Calculated properties

Formula & Space group & Theory & Remark & Shear modulus (Hill average) [GPa] & Young's modulus (Hill average) [GPa] & Elastic constant C11 [GPa] & Elastic constant C12 [GPa] & Elastic constant C44 [GPa] & Poisson's ratio (Hill average) \\
\hline
MoMnBa$_{2}$O$_{6}$ & #225 & r2SCAN meta-GGA & doubtful & 67.98 & 174.6 & 205.8 & 99.31 & 80.03 & 0.284 \\